DFT results

With r²SCAN, we obtain for SrHf₂F₁₁ (Ibam) a mean atomic volume of 16 Å^3/atom. Calculations on hydroboracite (CaMgB₆O₈(OH)₆·3H₂O) with r²SCAN yield a mh* along c of 2.8 m_0, an effective hole mass parallel to b of 4.2 m_0 and a mh* normal to the bc plane of 20 m_0. Calculations on Mg₈Au₂Ge (Immm) with r²SCAN yield an unscreened Drude plasma frequency ħω_p of 4.80 eV, a smallest principal Drude plasma energy ħω_p of 4.43 eV, a lowest-energy plasmon of 12.29 eV, a solar absorptance αs (opaque) of 34 %, a luminous transmittance of a 10 nm thick film of 13 % and a hyperbolic bandwidth of 0.00 eV. With r²SCAN, we obtain for IrPdPt (C2/m) a reflectance (λ = 450 nm) of 75 %, a reflectance (λ = 550 nm) of 78 %, a reflectance (λ = 633 nm) of 79 % and a reflectance (λ = 650 nm) of 79 %.